Computed values

PBE0-D3(BJ)//ωB97X-D3(BJ) gives the gas-phase dissociative electron attachment e⁻ + GeMe(OH) → GeMe⁻ + OH (remark: not checked against measurements) a thermochemical threshold energy at 0 K of 3.42 eV. r2SCAN-D4//ωB97X-D3(BJ) predicts that the gas-phase ion-pair formation e⁻ + RuCpH → RuCp⁺ + H⁻ + e⁻ (remark: not checked against measurements) has a thermochemical threshold energy at 0 K of 8.30 eV. B2GP-PLYP-D3(BJ)//ωB97X-D3(BJ) gives the SeBr2⁻ + O dissociation channel of electron attachment to an isolated SeOBr2 molecule (remark: not checked against measurements) a thermochemical threshold energy at 0 K of 1.03 eV. ωB97M-V//ωB97X-D3(BJ) gives the WCl5⁻ + F dissociation channel of electron attachment to an isolated WFCl5 molecule (remark: not checked against measurements; far from the other functionals) a thermochemical threshold energy at 0 K of 0.00 eV. ωB97M-V//ωB97X-D3(BJ) gives the gas-phase dissociative ionization e⁻ + SiMe2(iBu) → SiMe(iBu) + CH3⁺ + 2 e⁻ (remark: not checked against measurements) a thermochemical threshold energy at 0 K of 12.30 eV. B2GP-PLYP-D3(BJ)//ωB97X-D3(BJ) predicts that the FeOBr⁻ + Br dissociation channel of electron attachment to an isolated FeOBr2 molecule (remark: not checked against measurements; spin-contaminated) has a thermochemical threshold energy at 0 K of -1.71 eV. B2GP-PLYP-D3(BJ)//ωB97X-D3(BJ) gives the WOBr⁻ + Br dissociation channel of electron attachment to an isolated WOBr2 molecule (remark: not checked against measurements; a ground state's spin is unsure) a thermochemical threshold energy at 0 K of 2.29 eV. CCSD(T)//ωB97X-D3(BJ) predicts that the gas-phase dissociative electron attachment e⁻ + B(NMe2) → B⁻ + NMe2 (remark: not checked against measurements) has a thermochemical threshold energy at 0 K of 4.88 eV. B2GP-PLYP-D3(BJ)//ωB97X-D3(BJ) predicts that the dissociation of an isolated MoF2Cl3 molecule into MoF2Cl2 and Cl⁻ upon capture of a free electron (remark: not checked against measurements) has a thermochemical threshold energy at 0 K of -1.14 eV. B2GP-PLYP-D3(BJ)//ωB97X-D3(BJ) predicts that the formation of the CO⁺/Mo(CO)2(PF3)⁻ ion pair in electron collisions with free Mo(CO)3(PF3) molecules (remark: not checked against measurements) has a thermochemical threshold energy at 0 K of 14.18 eV. B2GP-PLYP-D3(BJ)//ωB97X-D3(BJ) gives the gas-phase EI fragmentation ReBr3 + e⁻ → [ReBr2]⁺ + Br + 2e⁻ (remark: not checked against measurements) a thermochemical threshold energy at 0 K of 11.42 eV. ωB97M-V//ωB97X-D3(BJ) gives the gas-phase ion-pair formation e⁻ + SnCl2(OtBu) → SnCl2⁻ + OtBu⁺ (rearranged) + e⁻ (remark: not checked against measurements) a thermochemical threshold energy at 0 K of 5.64 eV. ωB97M-V//ωB97X-D3(BJ) gives the gas-phase dissociative ionization e⁻ + AlCpCl → AlCp⁺ + Cl + 2 e⁻ (remark: not checked against measurements) a thermochemical threshold energy at 0 K of 10.34 eV. B2GP-PLYP-D3(BJ)//ωB97X-D3(BJ) predicts that the gas-phase dissociative electron attachment e⁻ + TiCl(OH) → TiCl⁻ + OH (remark: not checked against measurements) has a thermochemical threshold energy at 0 K of 4.21 eV. B2GP-PLYP-D3(BJ)//ωB97X-D3(BJ) gives the gas-phase dissociative ionization e⁻ + InMe3(OH2) → InMe3 + H2O⁺ + 2 e⁻ (remark: not checked against measurements) a thermochemical threshold energy at 0 K of 12.86 eV. r2SCAN-D4//ωB97X-D3(BJ) predicts that the gas-phase dissociative electron attachment e⁻ + Fe(CO)4(SMe2) → Fe(CO)4⁻ + Me2S (remark: not checked against measurements; the double hybrid and the other functionals disagree) has a thermochemical threshold energy at 0 K of -1.15 eV. r2SCAN-D4//ωB97X-D3(BJ) gives the gas-phase EI fragmentation BClBr + e⁻ → [BBr]⁺ + Cl + 2e⁻ (remark: not checked against measurements) a thermochemical threshold energy at 0 K of 13.28 eV. PBE0-D3(BJ)//ωB97X-D3(BJ) gives the gas-phase dissociative ionization e⁻ + AsH(iPr) → As(iPr) + H⁺ + 2 e⁻ (remark: not checked against measurements) a thermochemical threshold energy at 0 K of 16.49 eV. ωB97M-V//ωB97X-D3(BJ) predicts that the gas-phase dissociative electron attachment e⁻ + AsS → As⁻ + S (remark: not checked against measurements) has a thermochemical threshold energy at 0 K of 3.18 eV. ωB97M-V//ωB97X-D3(BJ) gives electron ionization of gaseous CoCl2(OH) with neutral loss of CoCl2 to leave OH⁺ and 2 free electrons (remark: not checked against measurements) a thermochemical threshold energy at 0 K of 14.70 eV. r2SCAN-D4//ωB97X-D3(BJ) gives the gas-phase dissociative ionization e⁻ + NiF(dmap) → NiF⁺ + dmap + 2 e⁻ (dmap: 1-dimethylamino-2-propoxo) (remark: not checked against measurements) a thermochemical threshold energy at 0 K of 13.83 eV. B2GP-PLYP-D3(BJ)//ωB97X-D3(BJ) predicts that the gas-phase dissociative electron attachment e⁻ + TaCl4(OtBu) → TaCl4 + OtBu⁻ (remark: not checked against measurements) has a thermochemical threshold energy at 0 K of 2.72 eV. ωB97M-V//ωB97X-D3(BJ) predicts that the gas-phase ion-pair formation e⁻ + LaCp3 → LaCp2⁺ + Cp⁻ + e⁻ (remark: not checked against measurements) has a thermochemical threshold energy at 0 K of 7.12 eV. r2SCAN-D4//ωB97X-D3(BJ) predicts that the gas-phase dissociative electron attachment e⁻ + WF5(SMe) → WF4(SMe) + F⁻ (remark: not checked against measurements) has a thermochemical threshold energy at 0 K of 1.20 eV.